DFT results

r²SCAN+rVV10 predicts that monoclinic Y₄RhTeSe₂ (P2/m, #10) has a shear modulus of 35.8 GPa, a Young's modulus of 91.7 GPa, a Poisson ratio of 0.28, a density of 6.10 g/cm³, a hydrostatic bulk modulus of 70.2 GPa and a universal anisotropy index of 0.96.